| Crystal | Symmetry | Functional | Volume [Å³/atom] |
|---|---|---|---|
| NaInO2 (sodium indate) | R3m | MACE-MPA-0 (machine-learned potential) | 13.2 |